Computed values

compound; space group; functional; remark; formation energy from the elements [eV per atom]; observed
Hf5MgN6; #12; BEEF-vdW; doubtful: it includes the strain energy of another functional's geometry; -1.61; -
Mo5Ta7W4; #215; r2SCAN; -; -0.14; -
PdTiGe; #186; PBEsol; -; -0.70; -
AgCu3Y4Se8; #156; PBEsol; -; -1.22; -
CsH2N; #11; SevenNet-l3i5 (machine-learned potential); doubtful: it relaxed to a cell whose proportions differ from the given one's by over 8%; -0.36; CsH2N (P4/nmm): formation enthalpy -118.4 kJ/mol, or -0.3068 eV/atom (single crystal, 298 K)
LaPd8In2; P-1; PET-OMat-S (machine-learned potential); -; -0.53; -
Sc5AsSe5; #12; MACE-MPA-0 (machine-learned potential); -; -1.66; -
Ru3Ni2Cu; C2; PBEsol; -; 0.17; -